{"compound": "Sc4IrBi2(100) surface", "space_group": "I4/mcm", "system": "thickness t = 11.0 Å", "method": "HSE06 hybrid DFT", "remark": "doubtful: it includes the strain energy of another functional's geometry", "surface formation energy [J m⁻²]": 1.1}
{"compound": "SrGa5(11-20) surface", "space_group": "P6/mmm", "system": "thickness t = 6.8 Å", "method": "HSE06 hybrid DFT", "remark": "doubtful: it includes the strain energy of another functional's geometry", "surface formation energy [J m⁻²]": 0.6}
{"compound": "Ir5RhAl6(010) surface", "space_group": "Cmmm", "system": "thickness t = 6.3 Å", "method": "HSE06 hybrid DFT", "remark": "doubtful: it includes the strain energy of another functional's geometry", "surface formation energy [J m⁻²]": 2.3}
{"compound": "Ga2AlN2P(100) surface", "space_group": "Imm2", "system": "thickness t = 8.5 Å", "method": "HSE06 hybrid DFT", "surface formation energy [J m⁻²]": 1.0}
{"compound": "NbGeAs(100) surface", "space_group": "P4/nmm", "system": "thickness t = 8.9 Å", "method": "DFT (PBEsol)", "surface formation energy [J m⁻²]": 1.7}
{"compound": "Ru3Co", "space_group": "P63/mmc", "system": "(10-10) surface, 9.1 Å film", "method": "PBEsol+SOC", "surface formation energy [J m⁻²]": 3.3}
{"compound": "HfTiNi2", "space_group": "P21/m", "system": "(010) surface, 7.9 Å film", "method": "DFT (PBEsol)", "surface formation energy [J m⁻²]": 2.3}
{"compound": "Ni2Cu2Al3", "space_group": "R3m", "system": "(11-20) surface, 5.4 Å film", "method": "EAM (force field)", "surface formation energy [J m⁻²]": 1.4}
{"compound": "Sr4Mg3Ag(110) surface", "space_group": "P4/mmm", "system": "thickness t = 11.4 Å", "method": "r2SCAN+rVV10", "surface formation energy [J m⁻²]": 0.6}
{"compound": "LuCuAs2(100) surface", "space_group": "P4/nmm", "system": "thickness t = 9.5 Å", "method": "rev-vdW-DF2", "remark": "doubtful: it includes the strain energy of another functional's geometry", "surface formation energy [J m⁻²]": 1.4}
{"compound": "Zr4PtGa", "space_group": "P4/mcc", "system": "(101) surface, 8.4 Å film", "method": "DFT-LDA", "remark": "doubtful: it includes the strain energy of another functional's geometry", "surface formation energy [J m⁻²]": 1.9}
{"compound": "InAl3P2As2", "space_group": "R3m", "system": "(11-20) surface, 4.0 Å film", "method": "rev-vdW-DF2", "remark": "doubtful: it includes the strain energy of another functional's geometry", "surface formation energy [J m⁻²]": 0.7}
{"compound": "Ag4Zn5Al", "space_group": "P4/mmm", "system": "(110) surface, 7.9 Å film", "method": "LDA (VWN)", "remark": "doubtful: it includes the strain energy of another functional's geometry", "surface formation energy [J m⁻²]": 1.3}
{"compound": "FeIr2Pd", "space_group": "R-3m", "system": "(11-20) surface, 6.7 Å film", "method": "r2SCAN meta-GGA", "remark": "doubtful: it includes the strain energy of another functional's geometry", "surface formation energy [J m⁻²]": 2.5}
{"compound": "CaMg5Pt6", "space_group": "Cmmm", "system": "(010) surface, 6.4 Å film", "method": "PET-MAD-S 1.6 (machine-learned potential)", "surface formation energy [J m⁻²]": 1.5}
{"compound": "TiPdAu2(100) surface", "space_group": "Pmmn", "system": "thickness t = 9.4 Å", "method": "WC", "remark": "doubtful: it includes the strain energy of another functional's geometry", "surface formation energy [J m⁻²]": 1.5}
{"compound": "SrMgZn2F8(010) surface", "space_group": "Cmmm", "system": "thickness t = 3.5 Å", "method": "vdW-DF", "remark": "doubtful: it includes the strain energy of another functional's geometry", "surface formation energy [J m⁻²]": 0.8}
{"compound": "CdZn2O3(110) surface", "space_group": "I4/mmm", "system": "thickness t = 4.5 Å", "method": "MACE-MPA-0 (machine-learned potential)", "surface formation energy [J m⁻²]": 0.4}
{"compound": "Cs2Cu2SSe(010) surface", "space_group": "Amm2", "system": "thickness t = 10.7 Å", "method": "r2SCAN+SOC", "remark": "doubtful: it includes the strain energy of another functional's geometry", "surface formation energy [J m⁻²]": 0.3}
{"compound": "TaGa2Al(100) surface", "space_group": "I4/mmm", "system": "thickness t = 15.2 Å", "method": "MS-B86bl", "remark": "doubtful: it includes the strain energy of another functional's geometry", "surface formation energy [J m⁻²]": 1.7}
{"compound": "Au4InSn2(010) surface", "space_group": "Pbam", "system": "thickness t = 15.6 Å", "method": "HSE06 hybrid DFT", "remark": "doubtful: it includes the strain energy of another functional's geometry", "surface formation energy [J m⁻²]": 0.6}
{"compound": "Ni2CuSn4(10-11) surface", "space_group": "R-3m", "system": "thickness t = 10.7 Å", "method": "HISS", "remark": "doubtful: it includes the strain energy of another functional's geometry", "surface formation energy [J m⁻²]": 0.9}
{"compound": "ThNiSi(110) surface", "space_group": "I4_1md", "system": "thickness t = 4.3 Å", "method": "r2SCAN+rVV10", "surface formation energy [J m⁻²]": 1.8}
{"compound": "Pt8Sb(110) surface", "space_group": "I4/mmm", "system": "thickness t = 11.9 Å", "method": "r2SCAN meta-GGA", "surface formation energy [J m⁻²]": 2.0}